Computed values

Crystal  System  Theory  Remark  Shortest lattice parameter of the pseudocubic cell [Å]  Median of the three pseudocubic lattice parameters [Å]  Longest pseudocubic lattice parameter [Å]
non-polar Pbcn phase of HfO$_{2}$ with 6.25% of the cations replaced by In and 1.56% of the O sites vacant for charge compensation  ε$_{xx}$ = ε$_{yy}$ = -2% referred to the polar phase's (001) plane, this phase's own lowest-energy orientation, one SQS realization, Hf$_{30}$In$_{2}$O$_{63}$  r2SCAN  not checked against measurements  4.939  5.143  5.746